Formula	Symmetry	Functional	Theoretical band gap [eV]
C13H13OP	Pc, monoclinic	DFT-HSE06	4.6